Calculated properties

We ran HSEsol on the (110) surface of MnNiN2 in I-42d (7.5 Å film) (remark: doubtful: it includes the strain energy of another functional's geometry) and found that its surface energy per unit area is 1.31 J/m2. When the (110) surface of Cs2TlMnCl6 in Fm-3m (7.5 Å film) is calculated with DFT-r2SCAN, the maximum spin magnetic moment on a single atom is 3.742 μ_B.